Calculated properties

## Y2ScN3 (space group P-3m1), bands: hse06, direction: fastest, kelvin: 300, field: 300, length: 50, mass: 0.38
ensemble Monte Carlo (on r²SCAN's valleys corrected by HSE06, with an input set by hand) results
remark: with an input chosen by hand, with imaginary phonons left out
electron drift velocity under an applied field of 300 kV/cm: 1.79 10⁷ cm/s
average electron energy at 300 kV/cm: 0.221 eV
mean electron velocity over the first 50 nm of travel (E = 300 kV/cm): 1.70 10⁷ cm/s
electron mobility parallel to the electric field (Monte Carlo): 320 cm²/(V s)

## Sr$_{2}$Mg(BO$_{3}$)$_{2}$ (space group C2/m)
ensemble Monte Carlo (on r²SCAN's valleys corrected by HSE06) results
electron drift velocity under an applied field of 300 kV/cm: 0.94 10⁷ cm/s

## thortveitite (scandium disilicate)
ensemble Monte Carlo (on r²SCAN's valleys corrected by HSE06) results
electron drift velocity under an applied field of 300 kV/cm: 0.40 10⁷ cm/s